Computed values

- clean In0.5Ga0.5As(110) surface, recoil ejection of As from the surface, kick 25° from the outward normal at a random open azimuth to the As atom, which has 2 As-In and 1 As-Ga bonds to the surface and is outermost, 1.46 nm² cell at 0 K, one trajectory after a recoil of 7.719 eV: r2SCAN molecular dynamics kinetic energy of the arsenic atom's motion normal to the surface at 156.65 fs into the trajectory 0.60 eV, kinetic energy of the arsenic atom's motion normal to the surface at 197.37 fs into the trajectory 0.42 eV, kinetic energy of the arsenic atom's motion normal to the surface at 252.64 fs into the trajectory 0.30 eV